First-principles data

- gas-phase dissociative ionization e⁻ + InCl(OEt) → In(OEt) + Cl⁺ + 2 e⁻: CCSD(T)//ωB97X-D3(BJ) (remark: not checked against measurements) thermochemical threshold at 0 K 14.84 eV
- gas-phase dissociative electron attachment e⁻ + Pt(MeCp)Me2 → Pt(MeCp)Me + CH3⁻: B2GP-PLYP-D3(BJ)//ωB97X-D3(BJ) (remark: not checked against measurements; a ground state's spin is unsure) thermochemical threshold at 0 K 2.49 eV
- gas-phase dissociative ionization e⁻ + acnac → CH3C(O)CHC(CH3)NCH2⁺ + H + 2 e⁻, parent molecule: the neutral radical of the 4-methylamino-3-penten-2-onato ligand: PBE0-D3(BJ)//ωB97X-D3(BJ) (remark: not checked against measurements) thermochemical threshold at 0 K 9.91 eV
- gas-phase ion-pair formation e⁻ + c-C4H7F → C4H7⁺ (SMILES [CH]1CCC1) + F⁻ + e⁻, parent molecule: fluorocyclobutane: ωB97M-V//ωB97X-D3(BJ) (remark: not checked against measurements) thermochemical threshold at 0 K 8.51 eV
- gas-phase EI fragmentation pathway Ni(CO)₂(N₂) + e⁻ → [Ni(CO)(N₂)]⁺ + CO + 2e⁻: r2SCAN-D4//ωB97X-D3(BJ) (remark: not checked against measurements; the double hybrid and the other functionals disagree) thermochemical threshold at 0 K 9.78 eV
- dissociative electron attachment to gas-phase CClI₂ yielding CClI⁻ + I: r2SCAN-D4//ωB97X-D3(BJ) (remark: not checked against measurements) thermochemical threshold at 0 K -0.22 eV
- F⁺ fragment ion production via e⁻ + C₆F₁₄ → CF₃CFCF₂CF₂CF₂CF₃ + F⁺ + 2e⁻ in the gas phase, parent molecule: perfluorohexane: B2GP-PLYP-D3(BJ)//ωB97X-D3(BJ) (remark: this method's mean absolute error is over its lab check's limit) thermochemical threshold at 0 K 22.15 eV
- gas-phase dissociative ionization e⁻ + GaCl(NMe2) → Ga(NMe2) + Cl⁺ + 2 e⁻: ωB97M-V//ωB97X-D3(BJ) (remark: not checked against measurements) thermochemical threshold at 0 K 15.41 eV
- fragmentation of a free Ir(CO) molecule into CO⁺ + Ir⁻ by inelastic electron scattering: PBE0-D3(BJ)//ωB97X-D3(BJ) (remark: not checked against measurements) thermochemical threshold at 0 K 15.39 eV
- gas-phase dissociative electron attachment e⁻ + BH2(OMe) → BH2⁻ + OCH3: r2SCAN-D4//ωB97X-D3(BJ) (remark: not checked against measurements; a ground state's spin is unsure) thermochemical threshold at 0 K 5.19 eV
- gas-phase dissociative ionization e⁻ + InMe2(OMe) → InMe(OMe) + CH3⁺ + 2 e⁻: CCSD(T)//ωB97X-D3(BJ) (remark: not checked against measurements) thermochemical threshold at 0 K 12.46 eV
- gas-phase dissociative electron attachment e⁻ + SnMeF3 → SnMeF2⁻ + F: CCSD(T)//ωB97X-D3(BJ) (remark: not checked against measurements) thermochemical threshold at 0 K 2.08 eV
- the gas-phase ion-pair formation e⁻ + HfCl4(OH2) → HfCl3(OH2)⁺ + Cl⁻ + e⁻: ωB97M-V//ωB97X-D3(BJ) (remark: not checked against measurements) thermochemical threshold at 0 K 7.64 eV
- gas-phase EI fragmentation pathway MoF₅(NH₂) + e⁻ → [MoF₅]⁺ + NH₂ + 2e⁻: PBE0-D3(BJ)//ωB97X-D3(BJ) (remark: not checked against measurements) thermochemical threshold at 0 K 12.18 eV
- the gas-phase dissociative ionization e⁻ + CoCl(CO) → Co(CO) + Cl⁺ + 2 e⁻: ωB97M-V//ωB97X-D3(BJ) (remark: not checked against measurements; spin-contaminated) thermochemical threshold at 0 K 17.71 eV
- the gas-phase ion-pair formation e⁻ + SiHFCl → SiHF⁺ + Cl⁻ + e⁻: B2GP-PLYP-D3(BJ)//ωB97X-D3(BJ) (remark: not checked against measurements) thermochemical threshold at 0 K 9.22 eV